Computed values

| Formula | Space group | Functional | Isotropic shear modulus μ (Hill approximation) [GPa] | Young's modulus (Voigt–Reuss–Hill average) [GPa] | C11 [GPa] | C12 [GPa] | C13 [GPa] | C33 [GPa] |
|---|---|---|---|---|---|---|---|---|
| Fe<sub>2</sub>Co<sub>3</sub>Ni<sub>3</sub> | No. 115 | EAM (force field) | 60.31 | 160.7 | 193.2 | 143.7 | 143.1 | 193.0 |